According to PBEsol on rescaled r2SCAN geometries, the Ti-Cl complex (substitutional Ti and off-center substitutional Cl on two Ru sites) in elemental ruthenium (Ru) in #194 (96-site supercell) (remark: not checked against measurements; may include binding to the vacancy beside Cl; only an order of magnitude, with no vibrational entropy) has an equilibrium log₁₀[c_pair/(c1 c2)] in dilute solution at 100 °C (c1 and c2 for unpaired atoms, all concentrations per host atom) of 5.3 and an equilibrium log₁₀[c_pair/(c1 c2)] in dilute solution at 400 °C (c1 and c2 for unpaired atoms, all concentrations per host atom) of 3.2.

At the PBEsol on rescaled r2SCAN geometries level, the Cu-S pair (Cu on Al's site and S off-centre on a vacant Al site) in Al in Fm-3m (108-site supercell) (remark: not checked against measurements; may include binding to the vacancy beside S; may not be converged with the k-mesh; only an order of magnitude, with no vibrational entropy) shows an equilibrium log₁₀[c_pair/(c1 c2)] in dilute solution at 100 °C (c1 and c2 for unpaired atoms, all concentrations per host atom) of 1.7 and an equilibrium log₁₀[c_pair/(c1 c2)] in dilute solution at 400 °C (c1 and c2 for unpaired atoms, all concentrations per host atom) of 1.5.

According to RPBE on rescaled r2SCAN geometries, the C_i–S_Mo defect pair in molybdenum (Mo) in #229 (108-site supercell) (remark: not checked against measurements; the interaction reaches far, so further shells and periodic images may matter; only an order of magnitude, with no vibrational entropy) has an equilibrium log₁₀[c_pair/(c1 c2)] in dilute solution at 100 °C (c1 and c2 for unpaired atoms, all concentrations per host atom) of 10.2 and an equilibrium log₁₀[c_pair/(c1 c2)] in dilute solution at 400 °C (c1 and c2 for unpaired atoms, all concentrations per host atom) of 5.4.

At the RPBE on rescaled r2SCAN geometries level, the C-F pair (interstitial C and F off-centre on a vacant Ir site) in Ir in Fm-3m (108-site supercell) (remark: not checked against measurements; may include binding to the vacancy beside F; the interaction reaches far, so further shells and periodic images may matter; only an order of magnitude, with no vibrational entropy) shows an equilibrium log₁₀[c_pair/(c1 c2)] in dilute solution at 100 °C (c1 and c2 for unpaired atoms, all concentrations per host atom) of 16.4 and an equilibrium log₁₀[c_pair/(c1 c2)] in dilute solution at 400 °C (c1 and c2 for unpaired atoms, all concentrations per host atom) of 9.1.

According to r2SCAN, the substitutional Ru-Ti pair (both on Cu sites) in copper (Cu) in #225 (108-site supercell) (remark: not checked against measurements; the interaction reaches far, so further shells and periodic images may matter; only an order of magnitude, with no vibrational entropy) has an equilibrium log₁₀[c_pair/(c1 c2)] in dilute solution at 100 °C (c1 and c2 for unpaired atoms, all concentrations per host atom) of 12.0 and an equilibrium log₁₀[c_pair/(c1 c2)] in dilute solution at 400 °C (c1 and c2 for unpaired atoms, all concentrations per host atom) of 7.1.

At the r2SCAN level, the Pt-O complex (substitutional Pt and off-center substitutional O on two Ni sites) in nickel monosilicide (NiSi) in #62 (MnP type structure, 96-site supercell) (remark: not checked against measurements; may include binding to the vacancy beside O; the interaction reaches far, so further shells and periodic images may matter; only an order of magnitude, with no vibrational entropy) shows an equilibrium log₁₀[c_pair/(c1 c2)] in dilute solution at 100 °C (c1 and c2 for unpaired atoms, all concentrations per host atom) of 2.9 and an equilibrium log₁₀[c_pair/(c1 c2)] in dilute solution at 400 °C (c1 and c2 for unpaired atoms, all concentrations per host atom) of 2.1.

According to RPBE on rescaled r2SCAN geometries, the Ti-Ti pair (Ti on Co's site) in Co in Fm-3m (108-site supercell) (remark: not checked against measurements; only an order of magnitude, with no vibrational entropy) has an equilibrium log₁₀[c_pair/(c1 c2)] in dilute solution at 100 °C (c1 and c2 for unpaired atoms, all concentrations per host atom) of 1.6 and an equilibrium log₁₀[c_pair/(c1 c2)] in dilute solution at 400 °C (c1 and c2 for unpaired atoms, all concentrations per host atom) of 1.3.